DFT results

- ZnCN$_2$ [R$\bar{3}$m, rhombohedral]: PBEsol bulk modulus K 124 GPa
- stannite-type Cu$_2$CdSiTe$_4$: PBEsol+D3(BJ) cell volume per atom 26.2 Å³/atom